Computed values

We ran r2SCAN meta-GGA on ZrMnRuRh [F-43m, cubic] and found that its imaginary part of the dielectric constant due to interband transitions at 0.5 eV is 50, its imaginary part of the dielectric constant due to interband transitions at 0.75 eV is 58, its imaginary part of the dielectric constant due to interband transitions at 1 eV is 30, its imaginary part of the dielectric constant due to interband transitions at 1.25 eV is 35, its imaginary part of the dielectric constant due to interband transitions at 1.5 eV is 32 and its imaginary part of the dielectric constant due to interband transitions at 2 eV is 24.
We ran r2SCAN meta-GGA on Y2ZrIn [P4/mmm, tetragonal] and found that its small-sphere absorption in water over the 400–700 nm range is 15 μm²/μm³ and its small-sphere absorption in water over the 700–1350 nm range is 6.3 μm²/μm³.
When C10H10BCl2F4Mo [Pmmn, orthorhombic] is calculated with r²SCAN+rVV10 shifted to the HSE06 gap, the long-wavelength refractive index is 1.82, the optical permittivity ε_opt is 3.30, the optical constant n at 589 nm is 1.86, the birefringence in the long-wavelength limit is 0.106, the 589 nm birefringence is 0.115 and the E_onset (direct absorption, α = 1/μm) is 2.73 eV.
When Sc2MgAl [P4/mmm, tetragonal] is calculated with r2SCAN meta-GGA, the average Sc Bader charge is 1.07 e, the average Mg Bader charge is -0.53 e and the average Al Bader charge is -1.61 e.
We ran r2SCAN meta-GGA on YZrIr2Ga4 [Amm2, orthorhombic] and found that its bandgap calculated with spin–orbit coupling (SOC) is 0.00 eV.
We ran HSE06 hybrid DFT on TlSnCl3 [R-3, rhombohedral] and found that its calculated bandgap is 4.22 eV.
When Ca3Ir4Si4 [Immm, orthorhombic] is calculated with r2SCAN meta-GGA, the small-sphere absorption in water over the 400–700 nm range is 19 μm²/μm³ and the small-sphere absorption in water over the 700–1350 nm range is 5.3 μm²/μm³.
We ran r2SCAN meta-GGA on ZnTaNbO6 [P21212, orthorhombic] and found that its occupation n_2p per O atom is 4.9 and its centroid of the occupied O 2p PDOS (E_VBM = 0) is -2.46 eV.
We ran r2SCAN meta-GGA on Sc2CrFe3 [P63/mmc] and found that its occupation n_3d per Sc atom is 1.9, its occupied Sc 3d band centre relative to EF is -1.71 eV, its occupation n_3d per Cr atom is 5.1, its occupied Cr 3d band centre relative to EF is -2.47 eV, its occupation n_3d per Fe atom is 6.7 and its occupied Fe 3d band centre relative to EF is -2.54 eV.
We ran r²SCAN+rVV10 on C9H12BrN3O4S [P-1, triclinic] and found that its main component Vzz of the EFG tensor at S is 6.62 ×10²¹ V/m², its asymmetry parameter of the electric field gradient at S is 0.53, its modulus of the sulfur nuclear quadrupole coupling e²Qq/h is 11.1 MHz, its max. NQR freq. (S) is 5.81 MHz, its main component Vzz of the EFG tensor at Br is 76.1 ×10²¹ V/m² and its asymmetry parameter of the electric field gradient at Br is 0.15.
We ran r2SCAN meta-GGA on HfPt5Ge [P4/mmm] and found that its formation energy from the elements is -0.90 eV per atom.
When C17H17BrO3 [P-1, triclinic] is calculated with r²SCAN+rVV10, the effective mass of electrons in the [110] direction is 2.4 mₑ and the electron mass 6° off the [1−10] direction is 19 mₑ.
When Ni4Rh4Cu [I4/mmm, tetragonal] is calculated with r2SCAN meta-GGA, the electronic density of states at the Fermi level N(EF) is 1.00 per eV per atom.
When Tl3Ba2USe6 [C2/m, monoclinic] is calculated with r²SCAN+rVV10, the effective electron mass in the a direction is 1.7 mₑ and the electron m* (∥ b) is 40 mₑ.
We ran r²SCAN+rVV10 on C16H28Cl2Pt [P-1] and found that its E_coh (SOC) is 4.35 eV per atom.
We ran r2SCAN meta-GGA on NaU3O5S3 [P-62m] and found that its occupation n_6d per U atom is 1.8, its centroid of the occupied U 6d PDOS (E_VBM = 0) is -4.28 eV, its occupation n_5f per U atom is 2.6, its centroid of the occupied U 5f PDOS (E_VBM = 0) is -1.84 eV, its occupation n_2p per O atom is 4.5 and its centroid of the occupied O 2p PDOS (E_VBM = 0) is -3.83 eV.